crystal & symmetry & functional & result \\
\hline
cubic BaCrH3 & Pm-3m & r²SCAN & ΔEf -0.3 eV atom⁻¹ \\
PrPd2Hg4Tl3 & I4/mmm & r2SCAN+rVV10 & atomic volume 24 Å^3/atom \\
triclinic TlGa2AsSe6 & P1 & r2SCAN, of the electrons alone & n_max − n_min 0.144; real part of the refractive index 2.827 \\
trigonal Li2CeN2 & P-3m1 & r²SCAN & calculated smallest valence-to-conduction band separation at the same k-point 1.68 eV \\
delafossite copper(I) gallium oxide & R-3m & HSE & total magnetic moment per atom 0.0 μB per atom \\
cubic SrTe3 & Pm-3n & r2SCAN+rVV10 & ΔEf -0.7 eV atom⁻¹ \\
orthorhombic CsLuCdTe2Se & Cmcm & r2SCAN+rVV10 & calculated EP at the smallest direct gap 0.08 eV; calculated optical absorption edge minus bandgap 0.11 eV \\
hexagonal Sc6ReTe2 & P-62m & r²SCAN & ΔEf -0.7 eV atom⁻¹ \\
tetragonal CaZn2Al2 & I4/mmm & phonons alone in PBEsol, at 300 K & 300 K mean free path of conduction electrons 14.7 nm \\
monoclinic Rb2Hg3Sn2F12 & C2/m & r2SCAN+rVV10 & calculated EP at the smallest direct gap 2.65 eV \\
K3InSbAs & Pmc21 & r2SCAN with spin-orbit coupling & r2SCAN Rashba coefficient αR at the CBM 0.20 eV Å; fraction of the CBM spin texture along a single axis (r2SCAN) 96 %; overall weight of one spin axis in the CB-edge spin texture with the r2SCAN meta-GGA 96 %; valence-band-edge valley splitting calculated with r²SCAN 0.000 meV \\
tetragonal LiMgIn & I4mm & r²SCAN & atomic volume 21 Å^3/atom \\